Calculated properties

PBEsol+SOC gives triclinic Mg<sub>2</sub>CuAs<sub>2</sub>O<sub>8</sub> [P-1] a net magnetic moment μ of 0.08 Bohr magnetons per atom. HISS predicts that the cubic MnNi<sub>2</sub>Zn (110) surface [Fm-3m] (4.0 Å film) has a net magnetic moment μ of 1.45 Bohr magnetons per atom. HSE06 hybrid DFT gives a (001) slab of Ti<sub>3</sub>Zn<sub>2</sub>O (about 8 Å thick (on the ordered crystal's own axes), with Cr for the outermost Ti) a net magnetic moment μ of 0.44 Bohr magnetons per atom. DFT (PBEsol) predicts that the hexagonal MoRu<sub>2</sub>Co (11-20) surface [P-6m2] (4.0 Å film) has a net magnetic moment μ of 0.45 Bohr magnetons per atom. DFT (PBEsol) gives a (001) slab of Ni<sub>3</sub>GeSi<sub>2</sub> (about 8 Å thick ({101} on the underlying tetragonal axes), with Co for the outermost Ni) a net magnetic moment μ of 0.11 Bohr magnetons per atom. r2SCAN meta-GGA predicts that tetragonal CaLaCo<sub>4</sub>P<sub>4</sub> [P4/mmm] has a net magnetic moment μ of 0.30 Bohr magnetons per atom. HSEsol gives a (001) slab of RuIr<sub>3</sub>Co (about 10 Å thick (on the ordered crystal's own axes), with Ni for the outermost Ir) a net magnetic moment μ of 1.13 Bohr magnetons per atom. HSE06 hybrid DFT gives the monoclinic VNbO<sub>4</sub> (001) surface [P2/c] (7.5 Å film) a net magnetic moment μ of 0.33 Bohr magnetons per atom. HSE06 hybrid DFT predicts that monoclinic Na<sub>2</sub>OsRuF<sub>12</sub> [C2] has a net magnetic moment μ of 0.38 Bohr magnetons per atom. DFT (PBEsol) gives orthorhombic Mg<sub>2</sub>Co<sub>4</sub>As<sub>3</sub>P [Amm2] a net magnetic moment μ of 0.18 Bohr magnetons per atom. r2SCAN meta-GGA predicts that the (001) surface of IrCo2 [C2/m] (11.6 Å film) has a net magnetic moment μ of 1.48 Bohr magnetons per atom. r2SCAN+rVV10 predicts that the (0001) surface of Co2Pt3Ni [P-3m1] (12.9 Å film) has a net magnetic moment μ of 0.96 Bohr magnetons per atom.